CoRh3O6 [P21], (010) surface, no spin by DFT-r2SCAN (remark: may be polar) -> specific surface energy 1.99 J/m²
Cs-Au-Sn compound CsAu4Sn4 [P3m1], (0001) surface, same orientation, cut at a different position by DFT-PBE -> specific surface energy 0.37 J/m²
L12 PtAu3, (111) surface by r2SCAN+rVV10 -> specific surface energy 1.41 J/m²
Rb2Zn3O4 [Ibam], (101) surface by r2SCAN+rVV10 -> specific surface energy 0.76 J/m²
Hf-Re-Pd compound Hf2RePd [Fm-3m], (111) surface by r2SCAN+rVV10 -> specific surface energy 2.53 J/m²
Yb-Pt compound YbPt [Pm-3m], (211) surface by r2SCAN+rVV10 -> specific surface energy 1.41 J/m²
lanthanum nickel arsenide (LaNi2As2) [I4/mmm], (001) surface, spin polarization neglected by DFT-r2SCAN -> specific surface energy 1.05 J/m²
Ra3BiBO3 [Pmn21], (011) surface by r2SCAN+rVV10 -> specific surface energy 0.50 J/m²
cesium tantalum nitride (CsTaN2) [I-42d], (213) surface by r2SCAN+rVV10 (remark: may be polar) -> specific surface energy 1.80 J/m²
KCu4Sn2 [R-3m], (0001) surface, another cut by DFT-r2SCAN -> specific surface energy 0.60 J/m²
Au-Al compound Au2Al [Fm-3m], (100) surface by r2SCAN+rVV10 -> specific surface energy 1.23 J/m²
CsPaO3 [Pm-3m], (100) surface by r2SCAN+rVV10 -> specific surface energy 0.99 J/m²
cesium hafnium bismuth antimonide (CsHf3Bi2Sb3) [P63/mmc], (0001) surface, same orientation, cut at a different position by r2SCAN+rVV10 -> specific surface energy 0.31 J/m²
nickel platinum germanide (NiPtGe) [Pnma], (100) surface, spin polarization neglected by DFT-r2SCAN -> specific surface energy 1.39 J/m²
Pt-Ga compound Pt5Ga [P63/mcm], (10-10) surface by DFT-r2SCAN -> specific surface energy 1.59 J/m²
actinium nickel germanide (AcNiGe2) [Cmcm], (131) surface, spin polarization neglected by DFT-r2SCAN -> specific surface energy 0.99 J/m²